Simulation summary

The (110) facet of Rb₂PdH₂ (I4/mmm, no. 139) (d_slab = 9.0 Å) was studied in optPBE-vdW (remark: doubtful: it includes the strain energy of another functional's geometry), where its surface energy σ equals 0.27 J/m².

Within HSE, the (100) facet of Sr₃AsSb (Pmmn, no. 59) (d_slab = 9.5 Å) is found to have a surface energy σ of 0.78 J/m².